Simulation summary

α-cristobalite SiO2(101) with 2.4 OSiMe3 and 2.4 OH per nm², C atom (in a molecule with no bond to the surface; bonded to 3 H and C) of intact adsorbed butanal, coverage 0.61 per nm² | HSE06 ΔSCF on r²SCAN+rVV10 geometries (remark: not checked against measurements; one of several forms of this termination; at best metastable, as a reacted form is lower) | core-level C 1s binding-energy shift (relative to C bonded to 3 H and C in gaseous butanal): -0.65 eV